Computed values

crystal; space group; theory; result; lab value
Tb4O4S3; Amm2; r2SCANh; "high-frequency dielectric constant 5.24; lowest zone-center optical phonon frequency 90 cm^-1; maximum zone-center phonon frequency with LO-TO splitting 570 cm^-1"; -
CdMg₂S₃; Cmc2₁, no. 36; r2SCAN; high-frequency dielectric constant 4.23; -
Al₃ErSrSiO₃N₄; P6₃mc, no. 186; r2SCANh; "high-frequency dielectric constant 3.88; lowest zone-center optical phonon frequency -112 cm^-1; maximum zone-center phonon frequency with LO-TO splitting 973 cm^-1"; -
Rh₂CaO₄; Pnma, no. 62; r2SCAN0; "high-frequency dielectric constant 5.72; lowest zone-center optical phonon frequency 103 cm^-1; maximum zone-center phonon frequency with LO-TO splitting 741 cm^-1"; -
ZnK₂Si₂O₆; C222₁, no. 20; r2SCAN; "high-frequency dielectric constant 2.56; lowest zone-center optical phonon frequency 41 cm^-1; maximum zone-center phonon frequency with LO-TO splitting 1078 cm^-1; mean polar phonon frequency 88 cm^-1"; -
α-Al2O3; R-3c; PBE0; "high-frequency dielectric constant 3.03; lowest zone-center optical phonon frequency 306 cm^-1; maximum zone-center phonon frequency with LO-TO splitting 912 cm^-1"; electronic permittivity = 3.1 (single crystal, 300 K)
FeLaCaSbO₆; P1, no. 1; HSE06, on the structure from r2SCAN+U; high-frequency dielectric constant 4.02; -
rubidium stannate; Cmcm, no. 63; HSEsol; "high-frequency dielectric constant 2.97; lowest zone-center optical phonon frequency -32 cm^-1; maximum zone-center phonon frequency with LO-TO splitting 729 cm^-1"; -
AlGaHgSe₄; I-4, no. 82; r2SCANh; "high-frequency dielectric constant 6.62; lowest zone-center optical phonon frequency 50 cm^-1; maximum zone-center phonon frequency with LO-TO splitting 382 cm^-1"; -
W₂SrO₆; C2/m, no. 12; r2SCANh; "high-frequency dielectric constant 4.45; lowest zone-center optical phonon frequency 112 cm^-1; maximum zone-center phonon frequency with LO-TO splitting 822 cm^-1"; -
NbV3O8; Cm; HSE06, on the structure from r2SCAN+U; high-frequency dielectric constant 5.03; -
ZrSnB₂O₆; R-3, no. 148; r2SCANh; "high-frequency dielectric constant 4.07; lowest zone-center optical phonon frequency -26 cm^-1; maximum zone-center phonon frequency with LO-TO splitting 1377 cm^-1"; -
Fe₅P₄O₁₆; P-1, no. 2; HSE06, on the structure from r2SCAN+U; high-frequency dielectric constant 3.38; -
ordered W₀.₅Mo₀.₅O₂; Cmmm, no. 65; HSE06, on the structure from r2SCAN+U; high-frequency dielectric constant 7.62; -
ScCu₃Se₃; R-3, no. 148; r2SCAN; "high-frequency dielectric constant 11.97; lowest zone-center optical phonon frequency 58 cm^-1; maximum zone-center phonon frequency with LO-TO splitting 265 cm^-1; mean polar phonon frequency 156 cm^-1"; -
V₄SrO₉; P4/n, no. 85; HSE06, on the structure from r2SCAN+U; high-frequency dielectric constant 3.52; -
ordered GeTe₀.₅Se₀.₅; Pm, no. 6; HSEsol; "high-frequency dielectric constant 25.49; lowest zone-center optical phonon frequency 65 cm^-1; maximum zone-center phonon frequency with LO-TO splitting 198 cm^-1"; -
SnZrO₄; Cmmm, no. 65; r2SCAN; "high-frequency dielectric constant 4.32; lowest zone-center optical phonon frequency 124 cm^-1; maximum zone-center phonon frequency with LO-TO splitting 765 cm^-1; mean polar phonon frequency 266 cm^-1"; -
monoclinic lithium metavanadate; C2/c, no. 15; r2SCAN+U; "high-frequency dielectric constant 3.65; lowest optical phonon frequency -37 cm^-1; maximum zone-center phonon frequency with LO-TO splitting 1042 cm^-1; refractive index for light polarised along the slowest principal axis 2.01; maximum principal value of the vanadium Born effective charge tensor 4.97 e"; -
KZrSnF7; Pmna; PBE0; "high-frequency dielectric constant 2.47; lowest zone-center optical phonon frequency 34 cm^-1; maximum zone-center phonon frequency with LO-TO splitting 562 cm^-1"; -
LaBi3Te6; P21/m; r2SCAN; high-frequency dielectric constant 15.29; -
Zn₃TeS₂; Cc, no. 9; r2SCANh; "high-frequency dielectric constant 6.01; lowest zone-center optical phonon frequency 59 cm^-1; maximum zone-center phonon frequency with LO-TO splitting 335 cm^-1"; -
sodium zinc orthosilicate; Pc, no. 7; r2SCAN; high-frequency dielectric constant 2.64; -
LaO₃; Cmcm, no. 63; PBEsol, on the structure from r2SCAN; high-frequency dielectric constant 8.54; -